CsZn4P3(001) [P4/mmm] was studied in r²SCAN+rVV10, where its surface energy equals 0.42 J/m².
Within r²SCAN+rVV10, the (0001) surface of Sr3(BO3)P [P63/mmc] (remark: may be polar) is found to have a surface energy of 1.05 J/m².
Zr2CuSi4(171) [Cmcm] was studied in r2SCAN, where its surface energy equals 1.77 J/m².
Within r2SCAN, the (01-1) surface of WAs14O24 [P1] is found to have a surface energy of 0.08 J/m².
CaCd4O5(10-10) [P-6m2] was studied in r2SCAN, where its surface energy equals 0.84 J/m².
HgSb2(01-12) [P-3m1] was studied in r²SCAN+rVV10 (remark: perhaps lowered by a distortion), where its surface energy equals 0.45 J/m².
The (001) surface of CaMn3Al9 [C2/m] was studied in r2SCAN, where its surface energy equals 1.39 J/m².
In2As2Te5(0001) [P-3m1] was studied in r²SCAN+rVV10, where its surface energy equals 0.16 J/m².
The (101) surface of Tb4N3 [I4/mmm] was studied in r2SCAN, where its surface energy equals 1.35 J/m².
Hg2ZnTe3(100) [Imm2] was studied in r²SCAN+rVV10, where its surface energy equals 0.30 J/m².
Within r2SCAN, Mn6FeCo5(001) [Immm] is found to have a surface energy of 2.31 J/m².
Within r2SCAN, ordered ScIn1.5Al0.5(151) [Cmmm] is found to have a surface energy of 1.06 J/m².
The (31-1) surface of Cu2ZnSnTe2Se2 [C2] was studied in r2SCAN, where its surface energy equals 0.39 J/m².
KCa2LaF8(221) [P4/mmm] was studied in r2SCAN, where its surface energy equals 0.52 J/m².
BaCu2O2(103) [I41/amd] was studied in r2SCAN, where its surface energy equals 0.73 J/m².
Li6Mg(21-30) [R-3] was studied in r2SCAN, where its surface energy equals 0.58 J/m².
Within r2SCAN, ordered Cd0.2Zn0.8Se(100) [I-4] is found to have a surface energy of 0.53 J/m².
Within r2SCAN, In2SnTe(211) [I-42d] is found to have a surface energy of 0.41 J/m².
Within r2SCAN, the (0001) surface of Rb2Mg2Si2O7 [P-31m] is found to have a surface energy of 0.76 J/m².
Nb2SbO6F(110) [Imma] was studied in r2SCAN (remark: perhaps lowered by a distortion), where its surface energy equals 0.78 J/m².
The (111) surface of C49 TiSi2 [Cmcm] was studied in r2SCAN, where its surface energy equals 1.69 J/m².
Within r2SCAN, Y4PdCd(331) [F-43m] is found to have a surface energy of 1.18 J/m².
Within r2SCAN, the (110) surface of Ta5Sb4 [I4/m] is found to have a surface energy of 0.77 J/m².
Within r²SCAN+rVV10, Cu2SnTe3(010) [Imm2] is found to have a surface energy of 0.44 J/m².
Within r2SCAN, ordered In0.5Al0.5Sb(113) [P-4m2] is found to have a surface energy of 0.62 J/m².
Within r2SCAN, Na3Ca2Cl7(100) [Cmc21] is found to have a surface energy of 0.19 J/m².
Within r2SCAN, Sc2AsSe(101) [Imma] is found to have a surface energy of 0.63 J/m².
ordered Ga0.5Al0.5N(010) [Pna21] was studied in r²SCAN+rVV10, where its surface energy equals 2.45 J/m².
Within r2SCAN, GaSiO3(011) [P1] is found to have a surface energy of 0.49 J/m².
SrNb2Sb2O9(101) [I4/mmm] was studied in r2SCAN (remark: perhaps lowered by a distortion), where its surface energy equals 0.47 J/m².
Nb3Mo3AlSn(02-21) [R3] was studied in r²SCAN+rVV10, where its surface energy equals 2.79 J/m².
Within r²SCAN+U, CrNb(P2O7)2(001) [P1] is found to have a surface energy of 1.13 J/m².